Computed values

When a neutral vacancy on the silicon sublattice (site 5 of 6) in C2Ge2Si3Sn in Pm (32-atom cell) is calculated with DFT (r2SCAN), the density of states within about 0.4 eV of the Fermi level is 0.190 states/eV per atom.

We ran Hartree-Fock on a tin dopant on an arsenic site (site 2 of 2) in Al2AsP in C222 (1 in 18) (remark: doubtful) and found that its calculated widest gap near the Fermi level is 5.045 eV and its calculated gap between filled and empty levels is 5.045 eV.

We ran DFT (PBEsol) on a neutral vacancy on the iron sublattice in langasite-type Ba3Fe3O14Si2Ta (46-atom cell, from the pure elements) (remark: not the ground state; doubtful: two programs disagree under PBEsol) and found that its formation energy is 4.13 eV.

We ran DFT (r2SCAN) on a chromium dopant on a germanium site in GeNiPd in P4/nmm (1 in 8) and found that its substitution energy is 2.19 eV.

We ran DFT (r2SCAN) on the (001) surface of CsAuSe3 in C2/c (7.1 Å film) and found that its electron affinity is 3.28 eV.

When O12V6W(11-20) surface in R-3 (8.9 Å film) is calculated with DFT (r2SCAN), the surface energy is 1.00 J/m².

When a (101) thin film of Nb8Ru (about 9 Å thick ({310} on the underlying cubic axes), with Zr for the outermost Nb) is calculated with hybrid DFT (HSE06), the work function is 3.17 eV.

We ran RS-DDH on a sulfur dopant on a bromine site in Br2Se2Zr in C2/m (1 in 12) and found that its net spin moment of the cell is 0.997 μB and its largest spin moment on one atom is 0.233 μB.

When Hf3N in R-3c is calculated with DFT (LDA), the density of states within about 0.2 eV of the Fermi level is 0.719 states/eV per atom.

When a neutral manganese-on-vanadium antisite in MnSi2VY in I-4m2 (25-atom cell) is calculated with DFT (r2SCAN) (remark: doubtful), the density of states within about 0.4 eV of the Fermi level is 0.465 states/eV per atom, the spin polarisation near the Fermi level is -19.20 %, the net spin moment of the cell is 9.377 μB and the largest spin moment on one atom is 3.201 μB.

We ran hybrid DFT (HSE06) on AlAsGaSb(010) surface in Pmc21 (7.2 Å film) and found that its calculated band gap is 1.07 eV.

When the (010) surface of SrBiO2Br in P21/m (10.6 Å film) is calculated with DFT (LDA), the calculated smallest direct gap is 3.092 eV.

When a neutral gallium-on-yttrium antisite (6-fold site) in GaN3Y4 in P63/mmc (48-atom cell) is calculated with HISS, the density of states within about 0.4 eV of the Fermi level is 0.191 states/eV per atom.

We ran HSEsol on BLa2Pd6(0001) surface in R-3m (5.1 Å film) (remark: doubtful: it includes the strain energy of another functional's geometry) and found that its surface energy is 1.04 J/m².

We ran r2SCAN+D3(BJ) on MoSe8TaW2 in Cm and found that its density of states within about 0.4 eV of the Fermi level is 0.252 states/eV per atom.

We ran TM on a platinum dopant on an aluminum site in L21 AlCu2Ti (1 in 8) and found that its density of states within about 0.4 eV of the Fermi level is 0.402 states/eV per atom.